First-principles data

Task: estimate the r2SCAN+rVV10 with HSE06 band edges result for a vertical PtTeS/HfS2 heterostructure of monolayers (remark: this method failed a lab check: barrier for holes).
Answer: valence band discontinuity ΔEv (positive if higher in HfS2) -0.389 eV

Task: estimate the r2SCAN+rVV10 result for I4/mmm WSi2(110) on a P41212 TeO2(110) substrate (remark: this method failed a lab check: work of separation).
Answer: W_sep 1.24 J m-2

Task: estimate the HSE06+SOC result for the In0.0625Ga0.9375N–AlN heterointerface, coherently strained to (0001)-oriented GaN.
Answer: conduction band discontinuity ΔEc (positive if higher in AlN) 1.544 eV, theoretical energy gap of In0.0625Ga0.9375N 2.962 eV and theoretical energy gap of AlN 5.080 eV

Q: What does r2SCAN+rVV10 give for Fd-3m YRh2(110) on a F-43m GaN(110) substrate?
A: The shortest nearest-neighbor distance across the interface is 2.05 angstrom and the interface dipole barrier is -0.44 eV.

Q: What does HSE06+SOC give for GaAs/GaAs0.625P0.375 on GaAs(001)?
A: The conduction band discontinuity ΔEc (positive if higher in GaAs0.625P0.375) is 0.196 eV, the valence band discontinuity ΔEv (positive if higher in GaAs) is 0.105 eV, the theoretical energy gap of GaAs is 1.304 eV and the theoretical energy gap of GaAs0.625P0.375 is 1.605 eV.

Q: What does r2SCAN give for the LaZn5/3C-SiC(001) metal-semiconductor junction?
A: The specific interface energy γi is 1.80 J m-2.

Task: estimate the dielectric-dependent PBE0 result for amorphous Si1O1.22N0.52 on monolayer MoSe2 (remark: a learned potential made the glass; this method failed its lab check).
Answer: theoretical Eg,ins 6.575 eV

Task: estimate the r2SCAN+rVV10 with HSE06 band edges result for Fm-3m HfN(100)/F-43m AlSb(110) (remark: this method failed a lab check: a barrier's change between two metals on one substrate).
Answer: electron injection barrier 1.34 eV and hole injection barrier 0.22 eV

Task: estimate the r2SCAN+rVV10 with HSE06 band edges result for the Ti(0001)/ZrSiO4(101) interface.
Answer: electron injection barrier 1.74 eV

Q: What does r2SCAN+rVV10 with HSE06 band edges give for Pnma Ba3GeO(010) on top of Cmc21 Ge2ON2(110)?
A: The valence band discontinuity ΔEv (positive if higher in Ba3GeO) is 2.80 eV and the conduction band discontinuity ΔEc (positive if higher in Ba3GeO) is -1.07 eV.

Q: What does r2SCAN give for the Hf2Si/Ga2AsP(001) metal-semiconductor junction?
A: The specific interface energy γi is 0.40 J m-2.

Task: estimate the r2SCAN with HSE06 band edges result for the Ni3Ge/Si(001) metal-semiconductor junction.
Answer: electron injection barrier 0.47 eV and hole injection barrier 0.65 eV

Q: What does r2SCAN with HSE06 band edges give for the TaN/H-terminated diamond(111) metal-semiconductor junction (remark: this method failed its lab check)?
A: The electron injection barrier is 4.68 eV and the hole injection barrier is 0.62 eV.

Task: estimate the r2SCAN with HSE06 band edges result for the ZrZn2/4H-SiC(0001) metal-semiconductor junction (remark: this method failed its lab check).
Answer: electron injection barrier 0.87 eV and hole injection barrier 2.27 eV

Q: What does r2SCAN give for the ZrAg/O-terminated diamond(001) metal-semiconductor junction?
A: The specific interface energy γi is -6.62 J m-2.

Task: estimate the r2SCAN+rVV10 result for P-4m2 Si3Ge(112) [diamond structure (110)] on a F-43m GaN(110) substrate.
Answer: W_sep 2.64 J m-2, shortest nearest-neighbor distance across the interface 1.78 angstrom and interface dipole barrier 0.72 eV